r2SCAN predicts that LaYGaAl (Amm2) has a reflectance at a wavelength of 450 nm of 49 %, a reflectance at a wavelength of 550 nm of 47 %, a reflectance at a wavelength of 633 nm of 48 % and a reflectance at a wavelength of 650 nm of 48 %. r2SCAN+rVV10 gives NaHf$_{2}$Te$_{4}$ (#10) a reflectance at a wavelength of 450 nm of 19 %, a reflectance at a wavelength of 550 nm of 28 %, a reflectance at a wavelength of 633 nm of 40 % and a reflectance at a wavelength of 650 nm of 42 %. r2SCAN predicts that Ca2Ni2Sn3 (C2/m) has a reflectance at a wavelength of 450 nm of 43 %, a reflectance at a wavelength of 550 nm of 52 %, a reflectance at a wavelength of 633 nm of 52 % and a reflectance at a wavelength of 650 nm of 51 %. r2SCAN predicts that Sr$_{2}$Ni$_{3}$GaGe$_{4}$ (#115) has a reflectance at a wavelength of 450 nm of 36 %, a reflectance at a wavelength of 550 nm of 48 %, a reflectance at a wavelength of 633 nm of 56 % and a reflectance at a wavelength of 650 nm of 55 %. r2SCAN gives Mg$_{2}$Ir$_{5}$ZnP$_{2}$ (#127) a reflectance at a wavelength of 450 nm of 50 %, a reflectance at a wavelength of 550 nm of 56 %, a reflectance at a wavelength of 633 nm of 57 % and a reflectance at a wavelength of 650 nm of 57 %. r2SCAN gives Sr$_{3}$LaAl$_{8}$ (#160) a reflectance at a wavelength of 450 nm of 56 %, a reflectance at a wavelength of 550 nm of 58 %, a reflectance at a wavelength of 633 nm of 61 % and a reflectance at a wavelength of 650 nm of 62 %. r2SCAN gives Pd3Pt2Au3 (Immm) a reflectance at a wavelength of 450 nm of 59 %, a reflectance at a wavelength of 550 nm of 64 %, a reflectance at a wavelength of 633 nm of 68 % and a reflectance at a wavelength of 650 nm of 69 %. r2SCAN predicts that Pd$_{8}$Pt$_{2}$Sb (#12) has a reflectance at a wavelength of 450 nm of 63 %, a reflectance at a wavelength of 550 nm of 66 %, a reflectance at a wavelength of 633 nm of 69 % and a reflectance at a wavelength of 650 nm of 70 %. r2SCAN gives ZrNiIn (#51) a reflectance at a wavelength of 450 nm of 53 %, a reflectance at a wavelength of 550 nm of 54 %, a reflectance at a wavelength of 633 nm of 53 % and a reflectance at a wavelength of 650 nm of 53 %. r2SCAN predicts that Sc$_{4}$SnSbO (#63) has a reflectance at a wavelength of 450 nm of 37 %, a reflectance at a wavelength of 550 nm of 42 %, a reflectance at a wavelength of 633 nm of 38 % and a reflectance at a wavelength of 650 nm of 38 %. r2SCAN predicts that AgZn2GaAl (P21/m) has a reflectance at a wavelength of 450 nm of 73 %, a reflectance at a wavelength of 550 nm of 73 %, a reflectance at a wavelength of 633 nm of 72 % and a reflectance at a wavelength of 650 nm of 72 %. r2SCAN predicts that ZrTaMn$_{2}$Ir$_{2}$Al$_{2}$ (#115) has a reflectance at a wavelength of 450 nm of 43 %, a reflectance at a wavelength of 550 nm of 46 %, a reflectance at a wavelength of 633 nm of 48 % and a reflectance at a wavelength of 650 nm of 48 %. r2SCAN predicts that DyFeSi (#129) has a reflectance at a wavelength of 450 nm of 44 %, a reflectance at a wavelength of 550 nm of 44 %, a reflectance at a wavelength of 633 nm of 49 % and a reflectance at a wavelength of 650 nm of 49 %. r2SCAN gives Y$_{3}$RhGa$_{3}$Sn$_{2}$ (#189) a reflectance at a wavelength of 450 nm of 50 %, a reflectance at a wavelength of 550 nm of 54 %, a reflectance at a wavelength of 633 nm of 52 % and a reflectance at a wavelength of 650 nm of 51 %. r2SCAN gives HfNi$_{2}$Cu (#59) a reflectance at a wavelength of 450 nm of 52 %, a reflectance at a wavelength of 550 nm of 53 %, a reflectance at a wavelength of 633 nm of 56 % and a reflectance at a wavelength of 650 nm of 56 %. r2SCAN predicts that Pd$_{8}$InGe$_{2}$ (#12) has a reflectance at a wavelength of 450 nm of 50 %, a reflectance at a wavelength of 550 nm of 55 %, a reflectance at a wavelength of 633 nm of 60 % and a reflectance at a wavelength of 650 nm of 61 %. r2SCAN predicts that ZrRhCuAl (F-43m) has a reflectance at a wavelength of 450 nm of 51 %, a reflectance at a wavelength of 550 nm of 45 %, a reflectance at a wavelength of 633 nm of 36 % and a reflectance at a wavelength of 650 nm of 35 %. r2SCAN gives BaSrCu2Sn4 (Amm2) a reflectance at a wavelength of 450 nm of 44 %, a reflectance at a wavelength of 550 nm of 49 %, a reflectance at a wavelength of 633 nm of 49 % and a reflectance at a wavelength of 650 nm of 49 %. r2SCAN gives CrMnRuSb (#216) a reflectance at a wavelength of 450 nm of 47 %, a reflectance at a wavelength of 550 nm of 49 %, a reflectance at a wavelength of 633 nm of 47 % and a reflectance at a wavelength of 650 nm of 47 %. r2SCAN gives SrBi(CO$_{3}$)$_{2}$ (#15) a reflectance at a wavelength of 450 nm of 10 %, a reflectance at a wavelength of 550 nm of 38 %, a reflectance at a wavelength of 633 nm of 39 % and a reflectance at a wavelength of 650 nm of 39 %. r2SCAN gives HfNbSnC (#186) a reflectance at a wavelength of 450 nm of 45 %, a reflectance at a wavelength of 550 nm of 47 %, a reflectance at a wavelength of 633 nm of 49 % and a reflectance at a wavelength of 650 nm of 49 %. r2SCAN predicts that Ca$_{2}$YRh$_{4}$Sb$_{3}$ (#115) has a reflectance at a wavelength of 450 nm of 43 %, a reflectance at a wavelength of 550 nm of 43 %, a reflectance at a wavelength of 633 nm of 50 % and a reflectance at a wavelength of 650 nm of 50 %. r2SCAN predicts that MgAl (#88) has a reflectance at a wavelength of 450 nm of 81 %, a reflectance at a wavelength of 550 nm of 80 %, a reflectance at a wavelength of 633 nm of 78 % and a reflectance at a wavelength of 650 nm of 78 %. r2SCAN predicts that Y3Ni2PdIn3 (P-62m) has a reflectance at a wavelength of 450 nm of 52 %, a reflectance at a wavelength of 550 nm of 53 %, a reflectance at a wavelength of 633 nm of 49 % and a reflectance at a wavelength of 650 nm of 50 %. r2SCAN predicts that Ba$_{3}$AuGa (#69) has a reflectance at a wavelength of 450 nm of 45 %, a reflectance at a wavelength of 550 nm of 49 %, a reflectance at a wavelength of 633 nm of 48 % and a reflectance at a wavelength of 650 nm of 48 %. r2SCAN gives Ca$_{2}$Ir$_{3}$PdGe$_{4}$ (#115) a reflectance at a wavelength of 450 nm of 49 %, a reflectance at a wavelength of 550 nm of 58 %, a reflectance at a wavelength of 633 nm of 67 % and a reflectance at a wavelength of 650 nm of 68 %. r2SCAN predicts that Sr$_{3}$Cu$_{4}$Zn$_{7}$ (#12) has a reflectance at a wavelength of 450 nm of 59 %, a reflectance at a wavelength of 550 nm of 62 %, a reflectance at a wavelength of 633 nm of 67 % and a reflectance at a wavelength of 650 nm of 68 %. r2SCAN gives Mn$_{3}$Fe$_{2}$ (#166) a reflectance at a wavelength of 450 nm of 50 %, a reflectance at a wavelength of 550 nm of 51 %, a reflectance at a wavelength of 633 nm of 60 % and a reflectance at a wavelength of 650 nm of 61 %. r2SCAN predicts that ThRhAl (#189) has a reflectance at a wavelength of 450 nm of 49 %, a reflectance at a wavelength of 550 nm of 50 %, a reflectance at a wavelength of 633 nm of 56 % and a reflectance at a wavelength of 650 nm of 57 %. r2SCAN gives SrPt$_{3}$In$_{3}$ (#176) a reflectance at a wavelength of 450 nm of 50 %, a reflectance at a wavelength of 550 nm of 55 %, a reflectance at a wavelength of 633 nm of 61 % and a reflectance at a wavelength of 650 nm of 62 %. r2SCAN predicts that Co$_{3}$Pd (#139) has a reflectance at a wavelength of 450 nm of 65 %, a reflectance at a wavelength of 550 nm of 62 %, a reflectance at a wavelength of 633 nm of 67 % and a reflectance at a wavelength of 650 nm of 67 %. r2SCAN gives SrAu2In (P63/mmc) a reflectance at a wavelength of 450 nm of 50 %, a reflectance at a wavelength of 550 nm of 58 %, a reflectance at a wavelength of 633 nm of 69 % and a reflectance at a wavelength of 650 nm of 70 %.